Simulation summary

Within Boltzmann equation in r2SCAN+rVV10, AlSb (P63mc) (temperature: 300) is found to have an average κ_lat (r2SCAN+vdW, 300 K) of 44.3 W m-1 K-1, a lowest principal lattice thermal conductivity at 300 K from the phonon Boltzmann equation with r2SCAN force constants of 39.95 W m-1 K-1, a max/min LTC anisotropy at 300 K (DFT-r2SCAN + BTE) of 1.16, an average phonon linewidth-to-frequency ratio at 300 K from the Boltzmann transport equation with r2SCAN of 0.19 % and a proportion of κ_L due to wave-like phonon tunnelling at 300 K (Boltzmann equation, r2SCAN) of 0.16 %. Experiment gives AlSb (sphalerite, F-43m) a thermal conductivity of 60 W/(m K) (300 K).

Within Boltzmann equation in r2SCAN+rVV10, Zn2BeSe3 (Imm2, No. 44) (temperature: 300) is found to have an average κ_lat (r2SCAN+vdW, 300 K) of 17.1 W m-1 K-1, a lowest principal lattice thermal conductivity at 300 K from the phonon Boltzmann equation with r2SCAN force constants of 15.97 W m-1 K-1, a max/min LTC anisotropy at 300 K (DFT-r2SCAN + BTE) of 1.17, an average phonon linewidth-to-frequency ratio at 300 K from the Boltzmann transport equation with r2SCAN of 0.67 % and a proportion of κ_L due to wave-like phonon tunnelling at 300 K (Boltzmann equation, r2SCAN) of 0.48 %.